Computed values

rev-vdW-DF2 run on bare Cu(100), ordered monolayer of the phosphonic acid C12H27O3P (R-PO(OH)2 → RPO3H* + ½ H2, R = dodecyl), 5.26 molecules per nm², 2 per cell (remark: not checked against measurements) finished: work function of the uncoated surface = 4.81 eV